{"compound": "Cu2SnTe3", "space_group": "Cm", "system": "Cd substituting for Cu, 1 in 10", "method": "HSE12s", "mean density of states in a window of roughly ±0.4 eV centred on EF [states/eV per atom]": 0.234}
{"compound": "orthorhombic AuUCsTe3 (110)", "space_group": "#63", "system": "4.2 Å thick", "method": "DFT-HSE06", "magnetic moment [μB/atom]": 0.3}
{"compound": "Sc3Pt2Au", "space_group": "P4/mmm", "system": "neutral Sc-on-Pt antisite, 24-atom cell", "method": "OFR2", "remark": "doubtful: the average over energy may be far from the value at the Fermi level itself, and can even change the other way", "mean density of states in a window of roughly ±0.4 eV centred on EF [states/eV per atom]": 0.693}
{"compound": "monoclinic Mg3Sr2BaO6", "space_group": "#5", "method": "DFT-r2SCAN", "theoretical E_gap [eV]": 3.7}
{"compound": "CaRh2Ge2", "space_group": "P4/nmm", "system": "(100) surface, 8.4 Å film", "method": "DFT-PBEsol", "work function Φ [eV]": 4.1}
{"compound": "hexagonal YMg15", "space_group": "#187", "system": "substitutional Cd impurity at the Mg site (Cd_Mg) (site 1 of 5), 1/45 substitution", "method": "DFT-r2SCAN", "mean density of states in a window of roughly ±0.4 eV centred on EF [states/eV per atom]": 0.442}
{"compound": "triclinic Ir2Ca5SrO12", "space_group": "#1", "method": "MACE-MPA-0 (machine-learned potential)", "θD from the mean sound velocity [K]": 366.7}
{"compound": "Ru2EuAs2", "system": "film with its surfaces parallel to the (101) planes, t ≈ 8 Å, outermost As atoms replaced with Si", "method": "DFT-PBEsol", "work function Φ [eV]": 4.7}
{"compound": "monoclinic Ga2KRbH2", "space_group": "#8", "method": "HSE12", "theoretical E_gap [eV]": 0.0}
{"compound": "tetragonal AuMoV2 (110)", "space_group": "#123", "system": "11.0 Å thick", "method": "DFT-PBEsol", "work function Φ [eV]": 4.7}
{"compound": "tetragonal Al4Cu2Fe (101)", "space_group": "#139", "system": "11.5 Å thick", "method": "mTASK", "mean density of states in a window of roughly ±0.2 eV centred on EF [states/eV per atom]": 0.396}
{"compound": "rhombohedral NbRb3Se3Te", "space_group": "#160", "system": "neutral Nb-on-Te antisite defect (Nb_Te), supercell size: 32 atoms", "method": "DFT-PBEsol", "total spin moment ms of the cell [μ_B]": 5, "highest spin moment of any atom [μ_B]": 2.530}
{"compound": "rhombohedral Cu2MgBa (11-20)", "space_group": "#166", "system": "4.5 Å thick", "method": "TM", "remark": "doubtful", "mean density of states in a window of roughly ±0.2 eV centred on EF [states/eV per atom]": 0.409}
{"compound": "monoclinic Al7Ti", "space_group": "#12", "system": "neutral missing Al atom (v_Al) (site 4 of 4), supercell size: 32 atoms", "method": "HSEsol", "mean density of states in a window of roughly ±0.4 eV centred on EF [states/eV per atom]": 0.413}
{"compound": "LaPt4Zn6", "space_group": "P-6m2", "system": "Au substituting for Zn (11-fold site), 1 in 18", "method": "GAM", "remark": "doubtful: it includes the strain energy of another functional's geometry", "substitution energy E_sub [eV]": 0.6}
{"compound": "orthorhombic Ag2H2F5", "space_group": "#71", "method": "DFT-r2SCAN", "formation energy from the elements [eV/atom]": -1.4}
{"compound": "trigonal AlNi (11-20)", "space_group": "#156", "system": "5.4 Å thick", "method": "EAM (force field)", "surface formation energy [J m⁻²]": 1.6}
{"compound": "orthorhombic BiF2Cl (001)", "space_group": "#63", "system": "14.3 Å thick", "method": "vdW-DF3-opt1", "remark": "doubtful: it includes the strain energy of another functional's geometry", "surface formation energy [J m⁻²]": 0.5}
{"compound": "triclinic HgCd5S4Te2", "space_group": "#1", "system": "neutral Hg-on-Te antisite defect (Hg_Te) (next to 3 Cd and 1 Hg), supercell size: 24 atoms", "method": "DFT-HSE06", "average outward displacement of the defect's nearest neighbors [Å]": -0.055, "maximum host-atom displacement Δr_max [Å]": 1.437}
{"compound": "Sb2AsS2", "space_group": "C2/m", "system": "Be substituting for As, 1 in 6", "method": "PET-MAD-S 1.6+D3(BJ) (machine-learned potential)", "substitution energy E_sub [eV]": 1.3}
{"compound": "cubic BaO", "space_group": "#216", "method": "WC", "theoretical E_gap [eV]": 2.3, "expt.": "BaO (phase not stated): band gap = 3.98 eV (2 K, direct, at X)"}
{"compound": "orthorhombic Ga2Zn2Cu7 (010)", "space_group": "#44", "system": "16.2 Å thick", "method": "DFT-HSE06", "remark": "doubtful: it includes the strain energy of another functional's geometry", "surface formation energy [J m⁻²]": 1.2}
{"compound": "Co3Ni8", "space_group": "C2/m", "method": "DFT-r2SCAN", "incompressibility [GPa]": 220}
{"compound": "Ba2La2Zr3TiN10", "space_group": "I4mm", "method": "DFT-r2SCAN", "mean density of states in a window of roughly ±0.4 eV centred on EF [states/eV per atom]": 0.547, "alloy formation enthalpy from the P4/mmm parent compounds BaLaTi2N5 and BaLaZr2N5 [meV per atom]": 2.388}